Simulation summary

[r2SCAN+rVV10] Zr(NEtMe)4 adsorbed on bare β-Si3N4(0001), coverage 0.67 per nm², intact (remark: partly dissociated, with a bond stretched by over 18%; the surface is metastable, as it has a lower form): closest bonding distance of adsorbate Zr to surface N = 2.34 Å, closest bonding distance of adsorbate N to surface Si = 1.79 Å, largest Δd(Zr-N) on adsorption = 0.451 Å, largest Δd(C-N) on adsorption = 0.058 Å, largest Δd(C-H) on adsorption = -0.020 Å